Calculated properties

formula, system, method, remark, result
InGaZnO4 (amorphous), "In atom (bonded to 6 O; to 5 O without the defect; 3.95 Å from the defect) at interstitial H (charge -1; as H on metal; nearest metals Ga at 1.6 Å, In at 2.1 Å, In at 2.7 Å, Zn at 3.3 Å and In at 3.4 Å)", LAK on r²SCAN geometries, "such values missed their lab check, which had only other elements; a learned potential made the glass; usually not the lowest form at this charge", quadrupole coupling C_Q of ¹¹⁵In -283 MHz
amorphous In-Ga oxide (In:Ga = 3:1), "In atom (bonded to 6 O at 2.11 to 2.43 Å), defect-free, quenched sample 3", r²SCAN with semicore states, "such values missed their lab check, which had only other elements; a learned potential made the glass", quadrupole coupling C_Q of ¹¹⁵In 246 MHz
a-In-Zn-O (cation ratio In:Zn = 1:1), "In atom (bonded to 6 O; to 5 O without the defect; 3.01 Å from the defect) at interstitial H (charge +1; as a hydroxyl; nearest metals In at 2.6 Å, Zn at 2.6 Å, In at 2.7 Å, In at 2.9 Å and In at 3.0 Å)", r²SCAN, "such values missed their lab check, which had only other elements; a learned potential made the glass; includes a lasting rearrangement of the glass", quadrupole coupling C_Q of ¹¹⁵In -146 MHz; field-gradient asymmetry η 0.84
In2O3 (amorphous), "In atom (bonded to 5 O; 3.91 Å from the defect) at interstitial H (charge -1; as a hydroxyl; nearest metals In at 2.6 Å, In at 2.6 Å, In at 2.8 Å, In at 2.9 Å and In at 3.0 Å)", HSE06 on r²SCAN geometries, "such values missed their lab check, which had only other elements; a learned potential made the glass; it may ionize in a larger cell; metals trap two of the electrons, and in HSE06 such forms are almost never as stable as charge +1; includes a lasting rearrangement of the glass", quadrupole coupling C_Q of ¹¹⁵In -227 MHz